Formula & Space group & measured & Theory & Formation energy per atom [eV/atom] \\
\hline
Li$_{2}$CuVO$_{4}$ & I$\bar{4}$2m & - & r2SCAN+rVV10 & -2.17 \\
Hf4B2N3 & P-3m1 & - & r²SCAN & -1.60 \\
elpasolite Cs2LiYCl6 & Fm-3m & - & r²SCAN & -2.46 \\
Ir$_2$PtSrO$_6$ & C2/m & - & r²SCAN & -1.19 \\
scandium monosulphide & P6$_3$/mmc & ScS (NaCl type, Fm-3m): formation enthalpy = -413 kJ/mol (298 K) & r²SCAN & -2.13 \\
SnK$_2$Te$_5$ & I4/mcm & - & r2SCAN+rVV10 & -0.65 \\
Hf$_4$N$_3$ & R$\bar{3}$m & - & r²SCAN & -1.69 \\
GaSeBr4Cl3 & R3m & - & r2SCAN+D4 & -0.63 \\